crystal & symmetry & functional & first-step weight loss due to H$_2$ release [%] \\
\hline
monoclinic BBeH$_4$ & C2/m & r2SCAN & 4.93 \\